Simulation summary

Crystal	Space group	Functional	Result
CrPd5Bi	P4/mmm	r2SCAN + SOC	magnetocrystalline anisotropy constant -1.71 MJ/m³; MAE -1.3 meV per magnetic atom
Zr5Fe4Rh	P4/mmm	r2SCAN + SOC	magnetocrystalline anisotropy constant 0.020 MJ/m³; MAE 0.0052 meV per magnetic atom
Ir2MnAl	P4/mmm	r2SCAN + SOC	magnetocrystalline anisotropy constant 2.42 MJ/m³; MAE 0.83 meV per magnetic atom
CrFe5Ni6	C2/m	r2SCAN + SOC	magnetocrystalline anisotropy constant 0.20 MJ/m³; MAE 0.014 meV per magnetic atom; anisotropy field Ba 0.40 T; magnetic hardness parameter 0.39; theoretical maximum energy product 281 kJ/m³
Rb2CuFeCl6	Fm-3m	r2SCAN + SOC	magnetocrystalline anisotropy constant -0.031 MJ/m³; MAE -0.046 meV per magnetic atom
Rb4RhO4	I4/m	r2SCAN + SOC	magnetocrystalline anisotropy constant 0.71 MJ/m³; MAE 0.95 meV per magnetic atom
CaCoIrP2	I-4m2	r2SCAN + SOC	magnetocrystalline anisotropy constant 0.74 MJ/m³; MAE 0.35 meV per magnetic atom
MoFeNiPt	I-4m2	r2SCAN + SOC	magnetocrystalline anisotropy constant 0.28 MJ/m³; MAE 0.093 meV per magnetic atom; anisotropy field Ba 1.3 T; magnetic hardness parameter 1.10; theoretical maximum energy product 58 kJ/m³
FeCoPt3	P21/m	r2SCAN + SOC	magnetocrystalline anisotropy constant 0.81 MJ/m³; MAE 0.18 meV per magnetic atom; anisotropy field Ba 1.9 T; magnetic hardness parameter 0.95; theoretical maximum energy product 224 kJ/m³
Ni2VGe	P4/mmm	r2SCAN + SOC	magnetocrystalline anisotropy constant -1.39 MJ/m³; MAE -0.14 meV per magnetic atom
Sc3Co2In3	Immm	r2SCAN + SOC	magnetocrystalline anisotropy constant 0.14 MJ/m³; MAE 0.068 meV per magnetic atom
Ba2MnTe2F2	P-4m2	r2SCAN + SOC	magnetocrystalline anisotropy constant -0.023 MJ/m³; MAE -0.027 meV per magnetic atom
MnCu4Au	F-43m	r2SCAN + SOC	magnetocrystalline anisotropy constant -0.20 MJ/m³; MAE -0.097 meV per magnetic atom
MnPd14Cu	P4/mmm	r2SCAN + SOC	magnetocrystalline anisotropy constant -0.38 MJ/m³; MAE -0.56 meV per magnetic atom
Ta6VMn5	Cmmm	r2SCAN + SOC	magnetocrystalline anisotropy constant 0.038 MJ/m³; MAE 0.041 meV per magnetic atom
perovskite CaTcO3	-	r2SCAN + SOC	magnetocrystalline anisotropy constant 0.056 MJ/m³; MAE 0.020 meV per magnetic atom